First-principles data

- Mg2TiO4 (P4122, no. 91), substitutional As on the Mg site (AsMg) (6-fold site), site fraction 1/8: HSE06 hybrid DFT ΔE_sub 6.13 eV
- HfCoAl (P-62m, no. 189), (10-10) surface plane, 17.7 Å thick: PET-OMat-S (machine-learned potential) surface energy per unit area 1.97 J m⁻²
- SrAu2Ag2 (I4/mmm, no. 139), (100) surface plane, 4.1 Å thick: optB88-vdW (remark: doubtful: it includes the strain energy of another functional's geometry) surface energy per unit area 0.97 J m⁻²
- Hf2ZrS2Se4, 2D slab: HISS EA 4.88 eV
- YAlSi (P31m, no. 157), neutral O interstitial defect (O_i), supercell size: 27 atoms, reference: pure elements: r2SCAN meta-GGA defect formation energy -3.64 eV
- SnGe10Si (Cm, no. 8), neutral Si self-interstitial (Si_i), supercell size: 36 atoms, reference: pure elements: optB86b-vdW (remark: doubtful: it includes the strain energy of another functional's geometry) defect formation energy 2.83 eV
- Zr2Co2Al (Immm), (010) surface, 7.8 Å film: HSE06 hybrid DFT (remark: doubtful: it includes the strain energy of another functional's geometry) surface energy per unit area 2.18 J m⁻²
- PtCu2Al (F-43m, no. 216), (110) surface plane, 4.2 Å thick: HSE12s (remark: doubtful: it includes the strain energy of another functional's geometry) surface energy per unit area 1.39 J m⁻²